{"formula": "amorphous SiO2 surface with an OH density of 4.1 nm⁻²", "case": "bis(ethylcyclopentadienyl)ruthenium adsorbed on a full inhibitor layer of trimethoxy(phenyl)silane (bound by SiPh(OMe)3 + H* → SiC8H11O2* + CH4O; 2.1 per nm²), 1.45 nm² cell, gas at 10 Pa", "xc": "transition-state theory on rev-vdW-DF2//r2SCAN+rVV10", "remark": "not checked against measurements; one patch of a glass that a learned potential made; the slab has a lower form; with estimated vibrations", "log10 θ_mol,eq (fractional, non-reactive) at 250 °C": -9.2}
{"formula": "amorphous Si3N4, surface groups: 4.3 NH2/nm² + 4.3 NH/nm²", "case": "Mo(CO)6 adsorbed on a full inhibitor layer of 1,2,4-triazole (bound by triazole + NH2* → C2H2N3* + NH3; 3.4 per nm²), less one molecule per cell,, 1.16 nm² cell, gas at 10 Pa", "xc": "transition-state theory on r2SCAN+rVV10", "remark": "not checked against measurements; one patch of a glass that a learned potential made; the slab has a lower form; with estimated vibrations", "log10 θ_mol,eq (fractional, non-reactive) at 250 °C": -6.4}